[PBEsol+DMFT] Ga₂Ca₂O₅ (No. 46), Co replacing Ga (CoGa) (4-fold site), x_Co = 25%: largest long-lived d-shell local moment in the paramagnetic state = 3.685 Bohr magnetons, maximum short-time (τ = 0) d-shell moment = 3.722 Bohr magnetons
[PBEsol] Ga₂In₂BAs₅ (No. 119): enthalpy of formation = -0.04 eV atom⁻¹
[HSE06] MnCaAsH (No. 129): electronic density of states near the Fermi level (within about 0.2 eV) = 0.251 states/eV per atom, spin polarization around the Fermi energy = 15.79 %, maximum local spin moment = 3.707 Bohr magnetons
[HSE06] GaNiTa (No. 107), (110)-oriented surface, film thickness 12.1 Å: electronic density of states near the Fermi level (within about 0.2 eV) = 0.403 states/eV per atom
[PET-OMat-S (machine-learned potential)] WNb₃C₄ (No. 42): atomic volume = 11.4 Å³ per atom
[PBEsol] Rh₄RuV₃ (No. 38), neutral vanadium vacancy (Vac_V) (site 1 of 3), 32-atom supercell, elemental reference states: defect formation enthalpy ΔHf = 3.01 eV
[PBEsol] RhTa (No. 51), Zr replacing Ta (ZrTa) (site 1 of 2), on 1 of 12 sublattice sites: energy of substitution = -0.20 eV
[WC] ZnGeSe (No. 156): calculated E_gap = 0.00 eV
[PBEsol] WZrO₄ (No. 141), (110)-oriented surface, film thickness 5.2 Å: work function = 3.39 eV
[r²SCAN] K2Au2ZrTe4 (C222): CBM effective mass = 0.34 m₀
[HSE06] stannite ZnCu₂GeS₄ (No. 121), Cl replacing S (ClS), x_Cl = 3.12%: calculated largest spacing between adjacent energy levels near the Fermi level = 0.944 eV, calculated energy gap between occupied and unoccupied states = 0.944 eV, M_tot per cell = 1 Bohr magnetons, maximum local spin moment = 0.229 Bohr magnetons; vs measured: undoped ZnCu2GeS4 (stannite, I-42m): band gap 2.25 eV (300 K, direct)
[PBEsol] Nb₂Ta₅, (101)-cut slab, approximately 10 Å thick, {710} in cubic notation, with vanadium replacing the outermost tantalum: mean distance to the closest neighbouring atom = 2.713 Å, thickness t measured between outermost atomic centres = 8.513 Å, minimum distance d_min from a substitution site to any atom in the rest of the slab = 2.585 Å
[HSE12s] AlLa₄SbSeS (No. 2): electronic density of states near the Fermi level (within about 0.4 eV) = 0.401 states/eV per atom
[r²SCAN] TaWMo2C4 (P3m1): atomic volume = 10.6 Å³ per atom
[LDA] AgP2BiSe6 (R-3), sheet, 1 layer (remark: doubtful): VBM depth below vacuum = 5.79 eV
[optB86b-vdW] ZrAgScSe₄ (No. 74), Te replacing Se (TeSe) (next to 1 Ag, 2 Sc and 1 Zr), on 1 of 32 sublattice sites (remark: doubtful: it includes the strain energy of another functional's geometry): energy of substitution = 0.83 eV
[r²SCAN] Al₂PtCa (No. 160), (112̄0)-oriented surface, film thickness 6.5 Å: electronic density of states near the Fermi level (within about 0.2 eV) = 0.573 states/eV per atom
[r²SCAN+D3(BJ)+SOC] Ag₆YMg₅ (No. 10), (001)-oriented surface, film thickness 14.2 Å: work function = 4.11 eV
[PBEsol] Sn₂Au₃Ca₂ (No. 12), neutral Ca vacancy (VCa) (next to 7 Au, 1 Ca and 6 Sn), periodic cell with 42 atoms: electronic density of states near the Fermi level (within about 0.4 eV) = 0.375 states/eV per atom
[r²SCAN] Al₃Au₂IrHf₃ (No. 157), neutral Ir-on-Al antisite defect (IrAl), periodic cell with 27 atoms: electronic density of states near the Fermi level (within about 0.4 eV) = 0.543 states/eV per atom
[WC] CaRuCoSi2 (I-4m2), (100) surface, 6.0 Å film (remark: doubtful: it includes the strain energy of another functional's geometry): surface energy = 2.15 J m-2
[MACE-MPA-0 (machine-learned potential)] CdMgSe₂ (No. 122): atomic volume = 28.6 Å³ per atom
[PET-OMat-S (machine-learned potential)] Ni₂Pt₃Fe (No. 65), neutral Ni-on-Fe antisite defect (NiFe), 36-atom supercell, elemental reference states: defect formation enthalpy ΔHf = 0.28 eV
[BEEF-vdW] Ga₃Ti₂ (No. 83), (110)-oriented surface, film thickness 17.6 Å: work function = 3.92 eV
[r²SCAN] BiPd₉Nb₂ (No. 123), Ta replacing Nb (TaNb), on 1 of 4 sublattice sites: energy of substitution = -0.19 eV
[r²SCAN+SOC] RuSrSi₃ (No. 107), (100)-oriented surface, film thickness 8.4 Å: electronic density of states near the Fermi level (within about 0.2 eV) = 0.499 states/eV per atom
[r²SCAN] Ba₂Sb₂O₇ (No. 63): atomic volume = 15.1 Å³ per atom
[PBEsol] hexagonal Na₃P, neutral Na vacancy (VNa) (9-fold site), P-rich case, periodic cell with 24 atoms: defect formation enthalpy ΔHf = 0.97 eV
[MACE-MPA-0 (machine-learned potential)] Sc₈CS₄ (No. 166), neutral interstitial C (Cᵢ), 26-atom supercell, elemental reference states: defect formation enthalpy ΔHf = -1.83 eV
[PBEsol] Ti3VC2N2 (C2/m): calculated E_gap = 0.00 eV
[HSE06] Sn₄AuCo (No. 166), (112̄0)-oriented surface, film thickness 13.4 Å: calculated E_gap = 0.00 eV
[r²SCAN] Cd₂OSe (No. 36), (100)-oriented surface, film thickness 3.7 Å: surface energy = 0.36 J m-2